First-principles data

We ran RPBE on a regular Si-O bond near the interface of SiO2 on Si0.75Ge0.25(001) strained to Si (0.8 Å into the amorphous SiO2 from interface 1, total charge 0, reaction: among the atoms of Si-O + HCl, a step that breaks Cl-H and forms Si-Cl and O-H) (remark: one path at one site in one model; not checked against measurements) and found that its reaction energy is 1.13 eV.
When interstitial O diffusion in hexagonal VSi2 (#180) is calculated with r2SCAN+rVV10 on rescaled r2SCAN geometries (remark: not checked against measurements; a lower path may have been missed), the 3D migration energy barrier Em without zero-point correction is 0.76 eV and the Em for 3D diffusion (incl. r2SCAN ZPE) is 0.73 eV.
When solute Bi at the Mo(110)/bcc-Ta(110) CSL heterointerface (area per solute 0.63 nm², surface cell ratio 9:8, relative rotation 19.5°, residual Ta strain 1.1% / 1.1%) is calculated with DFT (PBEsol) (remark: the same calculation in r2SCAN missed its lab check; an idealized interface, with no sites tried inside the Ta; an atom of the conductor has entered the other material), the effect of solute on work of separation, per solute atom, Rice-Wang (positive = cohesion-enhancing, negative = embrittling), Ta-side fracture surface carrying the solute is -4.76 eV.
When the gas-phase abstraction process Al(CH3CH(CH3)O)(CH3)2 + CF3 → Al(CH3C(CH3)O)(CH3)2 + CHF3 is calculated with PBE0-D3(BJ)//ωB97X-D3(BJ), the ΔHr(T = 298 K) is -58.2 kJ mol⁻¹.
We ran r2SCAN+rVV10 on a single Cr adatom on bare CoSi2(111), ending in a Si-Co-Si trilayer (remark: functionals disagree on its spin) and found that its d_min(adatom–Si) at the lowest-energy adsorption site is 2.46 angstrom, its perpendicular height over the clean surface's highest atom, in the most favorable site is 0.96 angstrom, its net atomic charge from Bader analysis at the most stable site is 0.76 e and its size of the adatom's Hirshfeld spin moment at its lowest-energy binding site is 3.59 μB.
We ran harmonic transition-state theory on rev-vdW-DF2 on the cleavage of adsorbed SiH4 to adsorbed SiH3 plus adsorbed H on Ni/Si-terminated NiSi(111) precovered to 1.9 dmap per nm² (1.54 nm² cell, dmap: 1-dimethylamino-2-propoxide) (remark: this method missed its lab check on clean surfaces' barriers; the layer rearranges into a lower form than its reference; the layer has a lower arrangement that the search missed) and found that its lg(k_rev/s⁻¹) at 300 °C, site-normalised, unit coverages is -0.4.
We ran TASK on r2SCAN geometries on P-site-doped AlP (F-43m) with 7.6×10²⁰ Se atoms per cm³ (3.12% of that sublattice) (periodic dopants in the neutral charge state, lattice vectors of the r2SCAN-relaxed undoped host, spin-orbit effects omitted) (remark: not checked against measurements) and found that its change in energy on doping of the lowest level arising from the conduction band edge splitting is -0.208 eV, its fraction of conduction-band-edge spectral weight in the lowest of the split levels is 33 %, its ΔEC on doping, 2nd-lowest sublevel of the split edge is -0.014 eV and its spectral weight of the second-lowest sublevel of the split CBM is 67 %.
When diffusion of the Ti self-interstitial along the Σ3 (111)[1-10] symmetric tilt grain boundary in rock-salt TiN is calculated with DFT (PBEsol) (remark: not checked against measurements), the migration activation energy Ea,m parallel to [1-10] is 1.08 eV, the migration activation energy Ea,m parallel to [11-2] is 1.08 eV, the migration barrier along the easiest direction, referenced to bulk is 0.99 eV and the migration barrier in the easiest direction minus the bulk's, plus the segregation energy is -0.65 eV.